Calculated properties

We ran HSE06 on AgInSeS (space group I212121) and found that its computed E<sub>gap</sub> is 1.25 eV.
When orthorhombic Ba1 Cu6 O4 (space group Pnna, orthorhombic) is calculated with r²SCAN+U, the rigidity modulus is 15 GPa and the modulus of elasticity in tension is 41 GPa.
When monoclinic Ba1 Nb2 O8 Ra2 (space group C2/c, monoclinic) is calculated with HSE06, the computed lowest direct bandgap is 5.92 eV and the computed E<sub>g</sub> (with SOC) is 5.83 eV.
We ran r²SCAN+rVV10, from the Fermi surface on rhombohedral Al2 Ga2 Hg1 (space group R-3m, rhombohedral) and found that its direction-averaged plasma frequency is 8.75 eV.
When rocksalt MgS (space group Fm-3m, cubic) is calculated with r²SCAN, the rigidity modulus is 58 GPa and the modulus of elasticity in tension is 139 GPa.
We ran r²SCAN on CaMg3Co2H12 (space group P-4m2) and found that its E<sub>f</sub> is -0.31 eV atom⁻¹.
We ran HSE06+D3 on InSiTe3 (space group R-3) and found that its computed lowest direct bandgap is 1.28 eV, its density is 6.03 g/cm³ and its energy above the convex hull of competing phases is -60 meV/atom.
We ran r²SCAN on tetragonal Ge6 La3 N11 (space group P4bm, tetragonal) (gap: HSE06, wavelength: 589, thickness: 500) and found that its computed E<sub>P</sub> at the smallest direct gap is 0.01 eV.
We ran HSE06 on tetragonal Mg1 Sb2 (space group I4<sub>1</sub>22, tetragonal) and found that its computed E<sub>gap</sub> is 1.30 eV.
When tetragonal Cu1 Ga1 Te4 Zn2 (space group I-42m, tetragonal) is calculated with HSE06, the computed lowest direct bandgap is 1.70 eV.
When cubic F12 In5 Na3 (space group Im-3, cubic) is calculated with r²SCAN+rVV10, from the Fermi surface, the direction-averaged plasma frequency is 2.43 eV.
When NaCaDyZn3O6 (space group P212121) is calculated with r²SCAN, the E<sub>f</sub> is -2.32 eV atom⁻¹.
We ran HSE06 on monoclinic N1 Nb1 O3 Zr1 (space group P2<sub>1</sub>/c, monoclinic) and found that its electronic part of the relative permittivity (ε<sub>el</sub>) is 6.26, its lowest zone-center optical phonon frequency is 106 1/cm and its frequency of the highest optical mode at the Γ point (LO–TO splitting included) is 827 1/cm.
We ran r²SCAN+U on NiGa2O4 (space group Imma) and found that its density is 6.01 g/cm³ and its energy above the convex hull of competing phases is 97 meV/atom.
When GaAlO3 (space group R-3) (temperature: 300) is calculated with r²SCAN, the max. principal κ<sub>L</sub> (300 K, BTE, r2SCAN) is 17.56 W/mK, the directionally averaged lattice thermal conductivity κ<sub>l</sub> at 300 K for a monoisotopic composition (Peierls–Boltzmann equation, r2SCAN) is 16.20 W/mK, the four-phonon scattering fraction for heat-carrying modes at 300 K from the Boltzmann transport equation with r2SCAN is 3.9 %, the phonon mean free path at which the normalized cumulative κ<sub>L</sub> reaches 0.5 (BTE with r2SCAN, T = 300 K) is 66.2 nm, the a-axis lattice thermal conductivity at 300 K (r2SCAN, phonon BTE) is 15.33 W/mK and the lattice thermal conductivity along the b axis at 300 K (BTE, r2SCAN) is 15.33 W/mK.
When tetragonal Mg4 Rh1 Zn1 (space group I422, tetragonal) is calculated with r²SCAN, the V/N is 18.5 Å3/atom.
We ran r²SCAN+rVV10 on trigonal Ga3 Mo3 Se11 W1 (space group P321, trigonal) and found that its density is 6.32 g/cm³, its energy above the convex hull of competing phases is 9 meV/atom and its cohesive energy (E<sub>coh</sub>) is 4.32 eV atom⁻¹.
When stannite CuZn<sub>2</sub>GaSe<sub>4</sub> (space group I-42m, tetragonal) is calculated with r²SCAN, the V/N is 22.2 Å3/atom.
When the hexagonal B1 Re1 (10-10) surface (space group P-6m2, hexagonal) is calculated with PBEsol, the surface energy σ is 3.42 J m-2.
When monoclinic F2 Mo1 O7 W2 (space group C2, monoclinic) is calculated with r²SCAN, the density is 6.03 g/cm³, the energy above the convex hull of competing phases is -10 meV/atom, the cohesive energy (E<sub>coh</sub>) is 5.99 eV atom⁻¹ and the Fermi-level density of states is 0.26 per eV per atom.
When NaTa3Ir3CuSnGeSb2 (space group R3m) is calculated with r²SCAN, the E<sub>f</sub> is -0.45 eV atom⁻¹.
We ran r²SCAN+U on monoclinic Ni1 O4 Pd1 Zn1 (space group P2/m, monoclinic) and found that its E<sub>f</sub> is -1.07 eV atom⁻¹.
When the (0001) surface of Ta3CN (space group R3m) is calculated with PBEsol, the surface energy σ is 2.27 J m-2.
When hexagonal ordered In<sub>0.25</sub>Ga<sub>0.75</sub>Se (space group P6<sub>3</sub>mc, hexagonal) is calculated with DD-r²SCANH with spin-orbit coupling, the bandgap difference (lowest direct − fundamental, DD-r2SCANH) is 0.00 eV.
We ran Meep, on r²SCAN with the gap of HSE06 on monoclinic Ga1 Li1 Mo2 O8 W1 (space group Cm, monoclinic) and found that its zone efficiency of a planar lens at 633 nm is 70 %.
When Sn4As2Te (space group R-3m) is calculated with r²SCAN, the ω<sub>p</sub>,mid/ω<sub>p</sub>,max (principal values) is 0.96, the solar absorptivity of a planar surface is 25 %, the visible light transmittance of a film 10 nm thick is 11 %, the plasmonic quality factor −ε<sub>1</sub>/ε<sub>2</sub> at 350 nm is 1.87, the 350 nm reflectivity is 78 % and the ΔR between polarizations at 350 nm is 3 points.
When orthorhombic O8 Sn3 Ti1 (space group Cmmm, orthorhombic) is calculated with DD-r²SCANH with spin-orbit coupling, the bandgap difference (lowest direct − fundamental, DD-r2SCANH) is 0.22 eV.
When trigonal Be4 Ge1 Te5 (space group P3m1, trigonal) is calculated with r²SCAN+rVV10, the V/N is 23.5 Å3/atom.
We ran Boltzmann equation in r²SCAN, with Hf's mass set to 47.9 on TlHfO(AsO4) (space group Pna21) (temperature: 300, mass of: Hf, mass: 47.9) and found that its mean relative phonon linewidth at 300 K (BTE, r2SCAN, one element's mass changed) is 5.40 %, its wave-like tunneling fraction of the lattice thermal conductivity at 300 K from the Boltzmann transport equation in r2SCAN with the mass of one element altered is 66.84 %, its Γ<sub>4ph</sub>/Γ<sub>total</sub> of heat-carrying phonons at 300 K (r2SCAN, BTE, mass of one element changed) is 17.2 % and its phonon mean free path at 50% cumulative lattice thermal conductivity at 300 K (BTE, r2SCAN, one element's mass changed) is 0.9 nm.
When tetragonal P1 Si9 W5 (space group I4mm, tetragonal) is calculated with r²SCAN, the V/N is 13.4 Å3/atom.
We ran r²SCAN on orthorhombic Cr1 O4 V1 (space group Cmmm, orthorhombic) and found that its density is 4.82 g/cm³, its energy above the convex hull of competing phases is 69 meV/atom, its cohesive energy (E<sub>coh</sub>) is 5.68 eV atom⁻¹ and its Fermi-level density of states is 0.33 per eV per atom.
When Th3P4-type Th<sub>3</sub>As<sub>4</sub> (temperature: 600, bands: hse06, carriers: holes, doping: 19) is calculated with strained cells' stresses (r²SCAN), the P-wave modulus (AMSET input) is 175 GPa.